NbO2 in C2/m, (001) surface, 12.6 Å film by DFT (PBEsol) => N(E) within ~0.2 eV of EF 0.464 states/eV per atom
Y₂Pd₂Pb(100) surface in P4/mbm, 3.9 Å film by DFT (PBEsol) (remark: doubtful) => N(E) within ~0.2 eV of EF 0.757 states/eV per atom
ThCr2Si2-type BaRh₂As₂(101) surface, 7.7 Å film by DFT-LDA => N(E) within ~0.2 eV of EF 0.285 states/eV per atom
CaBi₂(001) surface in Cmcm, 4.5 Å film by revPBE+D3(BJ) => N(E) within ~0.2 eV of EF 0.800 states/eV per atom
In(10-10) surface in P6₃/mmc, 11.6 Å film by DFT (PBEsol) => N(E) within ~0.2 eV of EF 0.455 states/eV per atom
CuO in P42/mmc, (101) surface, 10.1 Å film by DFT (PBEsol) => N(E) within ~0.2 eV of EF 0.600 states/eV per atom
NaHg, slab model of the (001) surface, about 8 Å thick, with Pb for the outermost Hg by DFT (PBE) => N(E) within ~0.2 eV of EF 0.393 states/eV per atom
Ti, slab model of the (11-20) surface, about 7 Å thick, with Ta for the outermost Ti by optB86b-vdW => N(E) within ~0.2 eV of EF 1.442 states/eV per atom